When Ac2O9Zr3 (space group #2) is calculated with r²SCAN, the E_form is -3.71 eV per atom.
We ran r²SCAN on FLuS (space group #166) and found that its shear modulus μ is 43 GPa and its tensile modulus is 111 GPa.